Simulation summary

| Crystal | Space group | experiment | Functional | Result |
|---|---|---|---|---|
| LaCo2Si | R-3m | - | DFT-PBEsol | density 7.011 g/cm³; mean nearest-neighbour (NN) spacing 2.456 Å; a-axis length 3.985 Å; unit-cell parameter c 14.72 Å; average distance from the Co site to its 6 nearest neighbors 2.376 Å |
| GeSi2 | #12 | - | DFT-PBE | density 3.330 g/cm³; mean nearest-neighbour (NN) spacing 2.382 Å; a-axis length 13.02 Å; lattice parameter b 3.929 Å; unit-cell parameter c 5.553 Å; angle between the a and c axes of the conventional cell 115.2 degrees |
| intermetallic FeNi | #221 | FeNi (tetrataenite, P4/mmm): density = 8.28 g/cm³ | DFT-PBEsol | density 8.599 g/cm³; mean nearest-neighbour (NN) spacing 2.431 Å; a-axis length 2.807 Å; average distance from the Ni site to its 8 nearest neighbors 2.431 Å |
| manganese cobalt phosphide (MnCoP) | #189 | - | DFT-PBEsol | density 7.389 g/cm³; mean nearest-neighbour (NN) spacing 2.245 Å; a-axis length 5.769 Å; unit-cell parameter c 3.388 Å; average distance from the Co site to its 4 nearest neighbors 2.214 Å |